PBE0@PBE run on monoclinic ordered Ge0.5Si2.5N4 (Pm), -1.5% uniaxial strain along [010] finished: calculated band gap Eg = 6.24 eV
PBE run on Heusler MnRu2Si (Fm-3m) (remark: not the ground state; doubtful: it includes the strain energy of another functional's geometry) finished: formation energy per atom = -0.42 eV per atom